Simulation summary

Within DFT (PBEsol), Rb₄MgP₂ (R3̄m) is found to have an elastic constant C13 of 7.18 GPa, an elastic constant C33 of 34.42 GPa, an elastic constant C44 of 4.64 GPa, a Hill-averaged Poisson ratio of 0.303, a polycrystalline longitudinal sound velocity of 3.057 km/s and a vt (polycrystal) of 1.626 km/s.
Li2CaOS (P4/mmm) was studied in hybrid DFT (HSE06), where its cell volume per atom equals 14.5 Å3/atom.
Within DFT (PBEsol), magnesium selenide (R3m) (uniaxial strain ε = +1% along [11̄00]) (remark: without LO-TO splitting) is found to have a maximum zone-center phonon frequency (no LO-TO splitting) of 305 cm-1.
BaZn₂Pb₃S₆ (C2/m) was studied in DFT (PBEsol), where its heat of formation equals -0.73 eV atom⁻¹.
Ti₃Pt₄ (I4/mmm) (uniaxial strain ε = +0.8% along [100]) was studied in DFT (r2SCAN), where its DOS near EF (about ±0.2 eV) equals 0.704 states/eV per atom, its ΔE vs. the undeformed cell equals 0.249 meV atom⁻¹ and its uniaxial stress (tension positive) equals 0.678 GPa.
CdZnS2 (Cm) was studied in DFT (r2SCAN), where its calculated band-gap energy equals 1.93 eV.
BiAlPAs (R3m) was studied in DFT (r2SCAN), where its heat of formation equals -0.13 eV atom⁻¹.
Within rev-vdW-DF2, Ca₂IrSi (Amm2) is found to have a DOS near EF (about ±0.2 eV) of 0.542 states/eV per atom and a Fermi velocity averaged over the Fermi surface of 3.769 10⁵ m/s.